First-principles data

r2SCAN+U gives K3Ca2UO6 in C2/m a mean on site force constant (K) of 53 N/m, a mean on site force constant (Ca) of 141 N/m, a mean on site force constant (U) of 497 N/m and a mean on site force constant (O) of 126 N/m.